formula	system	theory	result
first transition state in the aqueous cleavage of the Si-N bond of Si(OSiH3)(NH2)2-NHSiH3 (a cluster model of silicon oxynitride) by F⁻ with NH4⁺	3 further explicit waters, etchant at 1 mol/L, its parts already together, associative path; at this point: Si-F forms	B3LYP-D4/C-PCM	Si–N_LG distance (LG: leaving group) 1.719 Å; imag. freq. (abs. value) 100 cm^-1; interatomic distance r(Si-F) for the developing bond 2.435 Å; angle between the forming bond and the leaving-group bond 79 deg
fifth transition state in the aqueous cleavage of the Si-N bond of Si(NH2)2(OH)-NHSiH3 (a cluster model of silicon nitride) by water	6 further explicit waters, in pure water, associative path; at this point: H transfer	B3LYP-D4/C-PCM	Si–N_LG distance (LG: leaving group) 1.978 Å; imag. freq. (abs. value) 370 cm^-1
fifth transition state in the aqueous cleavage of the Si-N bond of Si(NH2)3-NHBH2 (a cluster model of SiBN) by water (helped by H3PO4)	3 further explicit waters, etchant at 1 mol/L, associative path; at this point: H transfer	B3LYP-D4/C-PCM	Si–N_LG distance (LG: leaving group) 1.941 Å; imag. freq. (abs. value) 636 cm^-1
second TS in aqueous-phase acid hydrolysis of the Si-N linkage of the SiF3-NHSiH3 silicon nitride cluster by H3O⁺	6 further explicit waters, etchant at 1 mol/L, associative path; at this point: H transfer	B3LYP-D4/C-PCM	Si–N_LG distance (LG: leaving group) 1.736 Å; imag. freq. (abs. value) 263 cm^-1
the fourth intermediate in the aqueous cleavage of the Si-N bond of Si(NHSiH3)(NH2)2-NH2 (a cluster model of silicon nitride) by acid hydrolysis with H3O⁺	3 further explicit waters, etchant at 1 mol/L, associative path; at this point: adduct	B3LYP-D4/C-PCM	Si–N_LG distance (LG: leaving group) 1.989 Å; length of the new Si-O bond 1.658 Å; angle between the newly bound group and the leaving group at the reaction center 86 deg
second intermediate in the aqueous cleavage of the Si-N bond of Si(NH2)2F-N(SiH3)2 (a cluster model of silicon nitride) by HO2⁻ (keeping its O-O bond)	3 further explicit waters, etchant at 1 mol/L, associative path; at this point: adduct	B3LYP-D4/C-PCM	Si–N_LG distance (LG: leaving group) 1.759 Å; length of the new Si-O bond 1.688 Å; angle between the newly bound group and the leaving group at the reaction center 115 deg
reactant complex of the gas-phase ligand exchange Cu(iPr-amd) + SiH(CH3)3 → CuH + Si(CH3)3(N(C(CH3)(NCH(CH3)2))(CH(CH3)2))	singlet; iPr-amd: N,N'-diisopropylacetamidinate	ωB97X-D3(BJ)	distance between the Si and N atoms that become bonded in the reaction 3.91 Å; Si-N Mayer bond order (bond formed by the reaction) 0.00
first transition state for breaking the Si-N bond between Si(NH2)3 and NH2 in a SiN cluster model by F⁻ in aqueous solution	6 further explicit waters, etchant at 1 mol/L, associative path; at this point: Si-F forms	B3LYP-D4/C-PCM	Si–N_LG distance (LG: leaving group) 1.778 Å; imag. freq. (abs. value) 152 cm^-1; interatomic distance r(Si-F) for the developing bond 2.282 Å; angle between the forming bond and the leaving-group bond 175 deg
transition state of the gas-phase ligand exchange Mo(N(CH3)2)4 + SiH2I2 → Mo(N(CH3)2)3I + SiH2IN(CH3)2	step 2 of 2 along the singlet reaction coordinate	ωB97X-D3(BJ)	distance between the Si and N atoms that become bonded in the reaction 1.89 Å; Si-N Mayer bond order (bond formed by the reaction) 0.74
the first intermediate in the aqueous cleavage of the Si-N bond of Si(NH2)3-N(SiH3)2 (a cluster model of silicon nitride) by water (helped by acetic acid)	3 further explicit waters, etchant at 1 mol/L, associative path; at this point: adduct	B3LYP-D4/C-PCM	Si–N_LG distance (LG: leaving group) 1.759 Å; length of the new Si-O bond 1.874 Å; angle between the newly bound group and the leaving group at the reaction center 93 deg
second Si–N cleavage intermediate of SiF3-NHSiF3 (SiN_x cluster model) in water with HF2⁻ as the attacking species	3 further explicit waters, etchant at 1 mol/L, associative path; at this point: adduct	B3LYP-D4/C-PCM	Si–N_LG distance (LG: leaving group) 1.745 Å; length of the new Si-O bond 1.684 Å; angle between the newly bound group and the leaving group at the reaction center 124 deg
fifth intermediate in the aqueous cleavage of the Si-N bond of Si(NH2)2(OH)-NHSiH3 (a cluster model of silicon nitride) by HF with acetic acid	3 further explicit waters, etchant at 1 mol/L, its parts already together, associative path; at this point: adduct	B3LYP-D4/C-PCM	Si–N_LG distance (LG: leaving group) 2.001 Å; length of the new Si-F bond 1.715 Å; angle between the newly bound group and the leaving group at the reaction center 85 deg
transition state 4 for HF2⁻-mediated Si-N bond scission in SiF3-NHSiH3, a cluster model of SiN_x, in aqueous solution	4 further explicit waters, etchant at 1 mol/L, associative path; at this point: Si-N breaks and H transfer	B3LYP-D4/C-PCM	Si–N_LG distance (LG: leaving group) 3.200 Å; imag. freq. (abs. value) 70 cm^-1
TS2 of H2O attack on the Si–N bond in aqueous solution, Si(NH2)2(OH)–NHSiH3 Si3N4 model cluster	4 further explicit waters, in pure water, associative path; at this point: 2 H transfers	B3LYP-D4/C-PCM	Si–N_LG distance (LG: leaving group) 1.735 Å; imag. freq. (abs. value) 930 cm^-1
transition state 3 of H3O⁺-promoted hydrolytic cleavage of the Si-N bond in the silicon nitride model cluster Si(NH2)2(OH)-NHSiH3, aqueous	6 further explicit waters, etchant at 1 mol/L, associative path; at this point: 2 H transfers	B3LYP-D4/C-PCM	Si–N_LG distance (LG: leaving group) 1.735 Å; imag. freq. (abs. value) 561 cm^-1
first transition state for cleavage of the Si-N bond in the silicon nitride cluster model Si(NH2)2(OH)-NHSiH3 by aqueous HF2⁻	2 further explicit waters, etchant at 1 mol/L, associative path; at this point: Si-F forms	B3LYP-D4/C-PCM	Si–N_LG distance (LG: leaving group) 1.705 Å; imag. freq. (abs. value) 139 cm^-1; interatomic distance r(Si-F) for the developing bond 2.264 Å; angle between the forming bond and the leaving-group bond 77 deg
the first transition state in the aqueous cleavage of the Si-N bond of SiF3-NHSi(CH3)3 (a cluster model of SiCN) by F⁻	3 further explicit waters, etchant at 1 mol/L, associative path; at this point: Si-F forms	B3LYP-D4/C-PCM	Si–N_LG distance (LG: leaving group) 1.654 Å; imag. freq. (abs. value) 38 cm^-1; interatomic distance r(Si-F) for the developing bond 3.129 Å; angle between the forming bond and the leaving-group bond 65 deg
the transition state of the gas-phase protolysis SiH3N(CH3)2 + CH3CH2OH → SiH3OCH2CH3 + HN(CH3)2	singlet path	ωB97X-D3(BJ)	breaking Si–N bond length 1.86 Å; Si–N Mayer BO (bond being broken) 0.79; breaking H–O bond length 1.24 Å; H–O Mayer BO (bond being broken) 0.45; Si···O separation in the nascent bond 2.07 Å; Mayer bond order of the incipient Si···O bond 0.48
first intermediate along the pathway for F⁻-induced breaking of the Si-N bond of the SiNₓ model cluster Si(OH)3-NHSi(NH2)3 in water	3 further explicit waters, etchant at 1 mol/L, associative path; at this point: adduct	B3LYP-D4/C-PCM	Si–N_LG distance (LG: leaving group) 1.747 Å; length of the new Si-F bond 1.858 Å; angle between the newly bound group and the leaving group at the reaction center 86 deg
third intermediate in the aqueous cleavage of the Si-N bond of Si(CH3)(NH2)2-NHSiH3 (a cluster model of SiCN) by two HF	3 further explicit waters, etchant at 1 mol/L, its parts already together, associative path; at this point: adduct	B3LYP-D4/C-PCM	Si–N_LG distance (LG: leaving group) 1.832 Å
third transition state in the aqueous cleavage of the Si-N bond of Si(OSiH3)2(NH2)-NHSiH3 (a cluster model of silicon oxynitride) by HO2⁻ (keeping its O-O bond)	3 further explicit waters, etchant at 1 mol/L, associative path; at this point: Si-N breaks	B3LYP-D4/C-PCM	Si–N_LG distance (LG: leaving group) 2.548 Å; imag. freq. (abs. value) 136 cm^-1
fourth transition state in the aqueous cleavage of the Si-N bond of SiF3-NHBH2 (a cluster model of SiBN) by water (helped by H3PO4)	3 further explicit waters, etchant at 1 mol/L, associative path; at this point: Si-N breaks	B3LYP-D4/C-PCM	Si–N_LG distance (LG: leaving group) 2.357 Å; imag. freq. (abs. value) 180 cm^-1
the second transition state in the aqueous cleavage of the Si-N bond of Si(NH2)3-NH2 (a cluster model of silicon nitride) by H3PO4	6 further explicit waters, etchant at 1 mol/L, associative path; at this point: Si-N breaks	B3LYP-D4/C-PCM	Si–N_LG distance (LG: leaving group) 2.997 Å; imag. freq. (abs. value) 68 cm^-1
fourth intermediate in the aqueous cleavage of the Si-N bond of Si(NHSiH3)2(NH2)-NHSiH3 (a cluster model of silicon nitride) by HF2⁻	3 further explicit waters, etchant at 1 mol/L, associative path; at this point: adduct	B3LYP-D4/C-PCM	Si–N_LG distance (LG: leaving group) 2.043 Å; length of the new Si-F bond 1.735 Å; angle between the newly bound group and the leaving group at the reaction center 179 deg